Computed values

MACE-MPA-0 (machine-learned potential) run on RbTl4AgO2S (space group P4/mmm) finished: volume = 30.1 Å³ per atom